PBEsol run on bare AlN(10-10), band of the antisymmetric deformation of CH3 bonded to N (mixed with the umbrella of CH3 bonded to N; the lower in wavenumber of 2 such; 2 modes per cell) at the reacting site after the step SiMe3(NMe2) → SiMe3* + NMe2*, supercell cross-section 0.9 nm² (remark: the product may have lower forms) finished: intensity-weighted harmonic frequency ΣI_iω_i/ΣI_i = 1355 1/cm
r2SCAN molecular dynamics run on graphite (0001), one impact of a neutral 56 eV Ar atom, incident along the normal, aimed at a point 0.1 Å from the highest C atom, on a line that passes 0.10 Å from C at the top and 1.36 Å from C at the top, slab at 0 K (remark: not checked against measurements; the total energy wasn't well conserved; one trajectory, not a mean) finished: exit energy of the reflected Ar = 5.62 eV, fraction of incident energy retained by the reflected Ar = 10.0 %
scalar-relativistic Hartree-Fock run on an isolated pair of neutral B and Xe atoms, lowest electronic state found, relative to the separate atoms (remark: not checked against measurements) finished: pair interaction energy at an interatomic distance of 1.6 Å = 7.365 eV, pair interaction energy at an interatomic distance of 1.8 Å = 4.023 eV, pair interaction energy at an interatomic distance of 2 Å = 2.634 eV, pair interaction energy at an interatomic distance of 2.2 Å = 1.633 eV, pair interaction energy at an interatomic distance of 2.4 Å = 1.025 eV, pair interaction energy at an interatomic distance of 2.6 Å = 0.638 eV
LAK on r2SCAN geometries run on amorphous In-Ga-Zn-O (In:Ga:Zn = 1:3:2), Ga atom (bonded to 5 O at 1.85 to 2.04 Å), quenched structure 3, no defects (remark: such values missed their lab check; a learned potential made the glass) finished: NQCC C_Q for Ga-71 = -21.9 MHz
scalar-relativistic r2SCAN run on an isolated pair of neutral Mn and Sn atoms, lowest electronic state found, relative to the separate atoms (remark: not checked against measurements) finished: pair interaction energy at an interatomic distance of 0.7 Å = 610.2 eV, pair interaction energy at an interatomic distance of 0.8 Å = 374.1 eV, pair interaction energy at an interatomic distance of 0.9 Å = 241.7 eV, pair interaction energy at an interatomic distance of 1 Å = 158.9 eV, pair interaction energy at an interatomic distance of 1.1 Å = 104.8 eV, pair interaction energy at an interatomic distance of 1.2 Å = 68.93 eV
r2SCAN run on hexagonal ZnO (P63mc) with I substituting for 6.25% of the O atoms (2.6×10²¹ cm⁻³), periodic arrangement of neutral dopant atoms, cell size and shape as in the undoped r2SCAN bulk (remark: the same calculation in HSE06 missed its lab check) finished: relative change in optical effective mass due to spin-orbit coupling for the undoped host with rigid bands at the same electron density = 0.0 %
r2SCAN on r2SCAN+rVV10 geometries run on clean Si-Co-Si trilayer-terminated CoSi2(111), Cl atom (in CH3AlCl; bonded to Al, and to Si of the surface) of reacted AlMe2Cl (split into CH3AlCl (on Co and Si) and CH3 (on Si)), surface coverage 0.91 nm⁻² (remark: other products may be lower) finished: Bader charge on Cl in the ground state = -0.78 e, Bader charge of Cl with the core hole (hole charge included) = -0.11 e, Bader electron gain ΔN of the adsorbate in response to core ionization (overestimates the transferred charge) = 0.49
harmonic transition-state theory on RPBE//rev-vdW-DF2 run on cyclo[C(C)CCHCHCHCH]* + O* → cyclo[C(C)CCCHCHCH]* + OH* on Ru(10-15) finished: log10 of the forward reaction rate per site in s⁻¹ at unit coverages and 200 °C = -6.2, log10 of the forward reaction rate per site in s⁻¹ at unit coverages and 300 °C = -2.8, log10 of the forward reaction rate per site in s⁻¹ at unit coverages and 400 °C = -0.5, log₁₀(k_−1/s⁻¹), reverse step, per site with θ = 1 for each reacting adsorbate, T = 300 °C = 2.8